First-principles data

Crystal; Space group; Functional; Remark; Net magnetic moment [μB per atom]; measured
NiPtS₂; Pmna, no. 53; r²SCAN; -; 0.0; -
Si3O6S; Cm; r2SCAN+rVV10; -; 0.0; -
Mg19BeSe19S; R3m; r2SCAN+rVV10; -; 0.0; -
Tb₂CrTaO₇; P4₁22, no. 91; r2SCAN+U; "4f moments left out; the magnetic order is undecided"; 0.3; -
Sc2GeTe3Se; R3m; r²SCAN; -; 0.0; -
Li5Nb5WO18; P3; r2SCANh; -; 0.0; -
InV3O8; P1; r2SCAN+U; -; 0.2; -
HfW₂O₈ (hafnium tungstate); P2, no. 3; r²SCAN; -; 0.0; -
NiVO₃; R3c, no. 161; r²SCAN; the magnetic order is undecided; 0.0; -
ScNb₄C₄N; I4/mmm, no. 139; r²SCAN; -; 0.0; -
Ti2TlC; P4/nmm; r²SCAN; -; 0.0; -
NbSiSb; P4/nmm; r²SCAN; -; 0.0; -
GaAlP₂; P-4m2, no. 115; HSE; -; 0.0; -
NaAgPa₂N₄; P-3m1, no. 164; HSE; -; 0.0; -
Li₂Be₂AsP; P4/nmm, no. 129; r²SCAN; -; 0.0; -
ZrSiP; P4/nmm, no. 129; r²SCAN; -; 0.0; -
Fe₄CoAlSi₄; R3m, no. 160; r²SCAN; the magnetic order is undecided; 0.0; -
Nb₂O₃F₃; I2₁3, no. 199; r2SCAN+rVV10; -; 0.1; -
Pt₂ThS₄; I4₁/a, no. 88; r²SCAN; -; 0.0; -
SeO2; P42/mbc; r²SCAN; -; 0.0; -
chalcopyrite BeCN₂; I-42d, no. 122; HSEsol; -; 0.0; -
NaMgAs; P4/nmm, no. 129; r2SCAN+rVV10; -; 0.0; -
Na₄GaAlTa₂O₁₀; Pmc2₁, no. 26; r²SCAN; -; 0.0; -
Gd2Y2O4TeF2; R-3m; r²SCAN; -; 0.0; -
KZnGa₃P₄; R3m, no. 160; GGA-PBEsol; -; 0.0; -
Fe2O3; C2/m; r2SCAN+U; -; 0.5; Fe2O3 (γ (maghemite), cubic): saturation moment per atom = 0.48 μB
BiAs (bismuth arsenide); R3m, no. 160; r2SCAN+D4; -; 0.0; -
BaY₂ReN₅; I4/mcm, no. 140; HSEsol; -; 0.0; -
BaHfS₃ (barium hafnium sulfide); P6₃/mmc, no. 194; r²SCAN; -; 0.0; -
CsSb₂O₆; Fd-3m, no. 227; r2SCAN+rVV10; -; 0.1; -
Tl3TaSe4; I-43m; r2SCAN+rVV10; -; 0.0; -
Ti₁₀O₁₃N₃; Cm, no. 8; r²SCAN; -; 0.0; -